* single Ti atom adsorbed on V(110): transition-state theory on PBEsol (remark: the same calculation in r2SCAN+rVV10 missed its lab check on barriers; only a scale, as the barrier is under 3 kT) rate per path of hopping in the second easiest direction (400 °C) 3e+11 s⁻¹
* single Al adatom on bare rutile TiO2(110): transition-state theory on HSE06//r2SCAN+rVV10 with r2SCAN+rVV10's prefactor (remark: the same calculation in r2SCAN+rVV10 missed its lab check on barriers; the adatom is metastable, as it's lower once it enters or rearranges the surface; the program warned about an electronic state; may depend on the cell and k-mesh; depends on the slab's thickness) rate per path of hopping in the second easiest direction (25 °C) 7.9e-12 s⁻¹, rate per path of hopping in the second easiest direction (100 °C) 7.2e-07 s⁻¹, rate per path of hopping in the second easiest direction (250 °C) 0.33 s⁻¹, rate per path of hopping in the second easiest direction (400 °C) 470 s⁻¹